Calculated properties

Crystal  Space group  System  measured  Method  Result
ordered In₁.₅Al₀.₅O₃  Cm  -  -  MACE-MPA-0 (machine-learned potential)  shear modulus (Hill average) 44.56 GPa; Young's modulus (Hill average) 117.8 GPa; Poisson's ratio (Hill average) 0.321; longitudinal speed of sound in a polycrystal 5.391 km/s; transverse speed of sound in a polycrystal 2.768 km/s; elastic Debye temperature 389.1 K
AgAu₃  Pm-3m  on the lattice of Au3Zn  -  PET-OMat-S (machine-learned potential)  shear modulus (Hill average) 22.21 GPa; Young's modulus (Hill average) 63.51 GPa; elastic constant C11 165.6 GPa; elastic constant C12 143.6 GPa; elastic constant C44 35.49 GPa; Poisson's ratio (Hill average) 0.430
ClCs₂PRb₂  R-3m  -  -  LDA  shear modulus (Hill average) 5.46 GPa; Young's modulus (Hill average) 14.37 GPa; elastic constant C11 25.10 GPa; elastic constant C12 10.20 GPa; elastic constant C13 9.61 GPa; elastic constant C33 13.96 GPa
wurtzite GaP  P6₃mc  -  GaP (F-43m): shear modulus 56.5 GPa, Young's modulus 140 GPa  PBE  shear modulus (Hill average) 50.55 GPa; Young's modulus (Hill average) 124.0 GPa; elastic constant C11 149.3 GPa; elastic constant C12 45.85 GPa; elastic constant C13 29.37 GPa